nickel tin oxide Ni$_2$SnO$_4$ (space group Fd$\bar{3}$m)
functional: DFT-r2SCAN
G-modulus: 58 GPa
Young modulus: 157 GPa

YCoMnF7 (space group Imma)
functional: r²SCAN+U
ΔE$_f$: -3.29 eV per atom

iron chromium telluride FeCr$_3$Te$_6$ (space group P$\bar{3}$1c)
functional: DFT-r2SCAN
V/N: 25.1 Å³ per atom

LaCmAu$_2$ (space group Pmn2$_1$)
functional: DFT-r2SCAN
maximum on-site magnetic moment: 6.94 Bohr magnetons
volume magnetization μ$_{0M}$: 0.00 T
unsigned degree of spin polarisation at E$_F$: 0.00 %
magnetic energy difference ΔE = E$_{other}$ − E$_{FM}$ (lowest-energy other order): -38 meV per magnetic atom

beta-manganese(IV) oxide, element: Mn
functional: PBEsol+U+V (U and V by linear response)
maximum local magnetic moment (PBEsol+U+V): 2.67 Bohr magnetons

barium bismuth tin fluoride BaBiSnF$_7$ (space group P2$_1$)
functional: DFT-r2SCAN
ΔE$_f$: -3.04 eV per atom

AlGe5 (space group Cmcm)
functional: DFT-r2SCAN
net magnetization: 0.00 μB per atom

Sb2SiTe5 (space group C2/c)
functional: r²SCAN+rVV10
ΔE$_f$: -0.11 eV per atom

platinum gold oxide PtAu$_2$O$_5$ (space group P$\bar{1}$)
functional: DFT-r2SCAN
remark: the magnetic order is undecided
maximum on-site magnetic moment: 0.07 Bohr magnetons
volume magnetization μ$_{0M}$: 0.00 T
unsigned degree of spin polarisation at E$_F$: 55 %
magnetic energy difference ΔE = E$_{other}$ − E$_{FM}$ (lowest-energy other order): 2 meV per magnetic atom

(1$\bar{1}$1)-oriented calcium acetylide surface (space group P$\bar{1}$)
functional: DFT-r2SCAN
surface energy per unit area: 0.63 J m⁻²

ScSn2SbS6 (space group P21), (001) surface
functional: r²SCAN+rVV10
surface energy per unit area: 0.36 J m⁻²

ZrSbAs (space group P4/nmm)
functional: r²SCAN+rVV10
net magnetization: 0.00 μB per atom